Within r2SCAN molecular dynamics, the recoil ejection of Cl from the surface of bare amorphous HfO2 plus 0.8 HCl/nm² (outermost Cl atom with 1 Cl-Hf bond to the surface, 6.135 eV recoil along the outward surface normal, 1.19 nm² cell, 0 K, single trajectory) (remark: a learned potential made the glass) is found to have a restoring force on Cl at 10.3 fs of 2.22 eV/Å, a restoring force on Cl at 19.3 fs of 1.96 eV/Å, a restoring force on Cl at 29.8 fs of 1.49 eV/Å, a restoring force on Cl at 41.8 fs of 1.11 eV/Å, a restoring force on Cl at 55.3 fs of 0.81 eV/Å and a restoring force on Cl at 70.3 fs of 0.55 eV/Å.